We ran r²SCAN on C on Ge's site next to Sb on Ge's site in diamond-cubic Ge in Fd-3m (at the measured lattice, charge +1, C3v symmetry, local vibrational mode: the highest of 2, 2-fold degenerate) and found that its isotope shift of the harmonic wavenumber (¹³C in place of ¹²C at the defect's C) is -19.0 cm-1.
We ran r²SCAN on B on Ga's site next to interstitial Li in wurtzite GaN in P63mc (charge +1, Cs symmetry, local vibrational mode: the 3rd highest of 9, in a phonon gap) (remark: its lab check passed, but had no case like this) and found that its isotope shift of the harmonic wavenumber (⁶Li in place of ⁷Li at the defect's Li) is 0.7 cm-1 and its isotope shift of the harmonic wavenumber (¹⁰B in place of ¹¹B at the defect's B) is 2.6 cm-1.
When a defect pair of P replacing Si and Sc replacing Si (P_{Si}–Sc_{Si}) in 4H-silicon carbide (4H polytype, charge 0, C1 symmetry, local vibrational mode: the only one, mostly of atoms other than the defect's P, in a phonon gap) is calculated with r²SCAN (remark: its lab check passed, but had no case like this), the isotope shift of the harmonic wavenumber (¹³C in place of ¹²C at a C 1.74 Å from the defect's P) is -16.1 cm-1.
We ran r²SCAN on a defect pair of Mg replacing Ga and an interstitial H atom (Mg_{Ga}–Hᵢ) in zinc-blende gallium arsenide (charge 0, Cs symmetry, local vibrational mode: the 5th highest of 5, shared by the defect's Mg and H) (remark: the cell may be too small) and found that its isotope shift of the harmonic wavenumber (²⁶Mg in place of ²⁴Mg at the defect's Mg) is -4.0 cm-1.